Computed values

Task: estimate the r²SCAN+rVV10 with HSE06 band edges result for BaZrN₂(001) [P4/nmm]/InP(100) [F4̄3m].
Answer: valence offset (film less substrate) -0.908 eV and conduction offset (film less substrate) -0.306 eV

Task: estimate the r²SCAN+rVV10 result for an Al(111) [Fm3̄m]/BiNbO₄(100) [Pnna] junction, coincidence cell 2.
Answer: shortest distance across 1.78 Å

Q: What does r2SCAN give for Cd4Al6O12Te (I-43m)?
A: The volume is 15.7 Å³/atom.

Q: What does r²SCAN+rVV10 give for an Yb(110) [Fm3̄m]/TbNiSb(110) [F4̄3m] junction?
A: The shortest distance across is 2.63 Å and the interface dipole is -0.647 eV.

Task: estimate the r²SCAN+rVV10 with HSE06 band edges result for Ge₂Sb₂Te₅(0001) [P3̄m1]/MoSe₂(0001) [P6₃/mmc].
Answer: valence offset (film less substrate) 0.538 eV and conduction offset (film less substrate) -0.531 eV

Task: estimate the r²SCAN+rVV10 result for a WS₂(0001) [P6₃/mmc]/GeTe(111) [Fm3̄m] junction.
Answer: work of separation 0.305 J/m², shortest distance across 3.06 Å and interface dipole -0.000931 eV

Q: What does r²SCAN+rVV10 give for an Y₄C₅(110) [Pbam]/Cu₂HgSiTe₄(110) [I4̄2m] junction?
A: The shortest distance across is 1.96 Å and the interface dipole is -1.25 eV.

Q: What does HSE06 with spin-orbit coupling where it matters, at 300 K give for SnGe7Te8 (R3m)?
A: The density-of-states mass of the electrons in HSE06 is 0.32 mₑ.

Task: estimate the r²SCAN+rVV10 result for a TiSe(101̄0) [P6₃/mmc]/AgAlSe₂(110) [I4̄2d] junction.
Answer: shortest distance across 2.42 Å and interface dipole -0.362 eV

Task: estimate the r²SCAN+rVV10 result for an Au(100) [Fm3̄m]/Li₃TaO₄(010) [C2/c] junction (remark: this method failed a lab check: work of separation).
Answer: work of separation 0.740 J/m²

Task: estimate the r²SCAN+rVV10 result for a Sb₂Te(0001) [P3̄m1]/AuSn(0001) [P6₃/mmc] junction.
Answer: shortest distance across 2.86 Å and contact potential -0.342 eV

Q: What does r²SCAN+rVV10 give for AlGaP₂ (No. 115)?
A: The density is 3.25 g/cm³, the energy above competing phases is 4 meV/atom and the cohesive energy is 4.09 eV/atom.

Q: What does r²SCAN+rVV10 give for a Na(111) [Im3̄m]/Nb₅N₆(0001) [P6₃/mcm] junction?
A: The work of separation is 1.34 J/m², the shortest distance across is 2.41 Å and the contact potential is -0.848 eV.

Task: estimate the r²SCAN+rVV10 result for a La₂O₃(0001) [P3̄m1]/MgAl₂Se₄(0001) [R3̄m] junction.
Answer: work of separation 0.422 J/m², shortest distance across 3.42 Å and interface dipole 0.222 eV

Q: What does r²SCAN+rVV10 with HSE06 band edges give for CeO₂(111) [Fm3̄m]/CaMg₂As₂(0001) [P3̄m1]?
A: The valence offset (film less substrate) is -2.86 eV and the conduction offset (film less substrate) is -1.22 eV.

Task: estimate the r²SCAN+rVV10 result for a RhSi(110) [P2₁3]/InP(110) [F4̄3m] junction (remark: this method failed a lab check: work of separation).
Answer: work of separation 1.41 J/m²

Q: What does r²SCAN+rVV10 with HSE06 band edges give for ScAl₃N₄(010) [Cm] [wurtzite (11-20)]/AlGaN₂(100) [Pmc2₁] [wurtzite (11-20)]?
A: The valence offset (film less substrate) is -0.272 eV and the conduction offset (film less substrate) is 0.379 eV.

Task: estimate the r²SCAN+rVV10 result for a two-layer Nb₂AgSe₄ slab (remark: this method failed a lab check: work of separation).
Answer: work of separation 0.409 J/m²

Task: estimate the r²SCAN+rVV10 with HSE06 band edges result for the Ag(001)–Mg₂SiO₄(100) interface.
Answer: electron barrier 3.43 eV

Task: estimate the r²SCAN+rVV10 result for a Ni(111) [Fm3̄m]/Al₅C₃N(0001) [P6₃/mmc] junction (remark: this method failed a lab check: work of separation).
Answer: work of separation 1.86 J/m²

Q: What does r²SCAN+rVV10 give for a SrS₂(112) [I4/mcm]/FeSe₂(010) [Pnnm] junction?
A: The work of separation is 0.783 J/m², the shortest distance across is 2.38 Å and the interface dipole is -1.11 eV.

Task: estimate the r²SCAN+rVV10 with HSE06 band edges result for P-4m2 CdZnTe2(100) [zincblende (110)] on Pnma LaGaO3(001).
Answer: valence offset (film less substrate) 2.81 eV and conduction offset (film less substrate) -1.17 eV

Task: estimate the r²SCAN+rVV10 result for a PdCoO₂(0001) [R3̄m]/Si(111) [Fd3̄m] junction.
Answer: shortest distance across 2.22 Å and interface dipole -0.126 eV

Q: What does r²SCAN+rVV10 with HSE06 band edges give for F-43m GaP(110) on Amm2 BaTiO3(010)?
A: The valence offset (film less substrate) is 3.26 eV and the conduction offset (film less substrate) is 1.96 eV.

Q: What does r²SCAN+rVV10 give for a CaO(100) [Fm3̄m]/BiOF(001) [P4/nmm] junction?
A: The work of separation is 0.624 J/m², the shortest distance across is 2.34 Å and the interface dipole is -1.23 eV.

Q: What does r²SCAN+rVV10 give for a TaTe₂(201̄) [C2/m]/TiO₂(101) [P4₂/mnm] junction (remark: this method failed a lab check: work of separation)?
A: The work of separation is 0.312 J/m².

Q: What does r2SCAN give for the Ni(Ir) alloy at 700 K?
A: The free energy of segregation to grain boundaries is -0.203 eV, the segregation energy at the deepest site is -0.434 eV and the volume added per dissolved atom is 4.86 Å³.

Q: What does r²SCAN+rVV10 with HSE06 band edges give for ZnF₂(101) [P4₂/mnm]/TiO₂(100) [P4₂/mnm]?
A: The valence offset (film less substrate) is -1.85 eV and the conduction offset (film less substrate) is 0.927 eV.

Task: estimate the r²SCAN with HSE06 band edges result for the Cr₃Si–InGaP₂(001) interface (remark: this method failed a lab check: a barrier's change between two contacts on one III–V crystal; this method failed a lab check: a barrier's change between two nitrides or other such compounds on Si or Ge).
Answer: electron barrier 0.942 eV and hole barrier 0.791 eV

Q: What does r2SCAN give for Al₂ZnMo (No. 139)?
A: The work of adhesion to MgO(001) by r2SCAN is 0.43 J/m² and the wetting ratio with MgO(001) by r2SCAN is 0.08.

Q: What does r²SCAN+rVV10 give for a BiSe₂(100) [C2/m]/Mg₃P₂(110) [Ia3̄] junction?
A: The work of separation is 1.14 J/m², the shortest distance across is 2.31 Å and the interface dipole is 0.213 eV.

Task: estimate the r²SCAN+rVV10 with HSE06 band edges result for Bi₂Te₂Se(0001) [R3̄m]/Hf₂N₂S(0001) [P3̄m1].
Answer: valence offset (film less substrate) 0.600 eV and conduction offset (film less substrate) -0.854 eV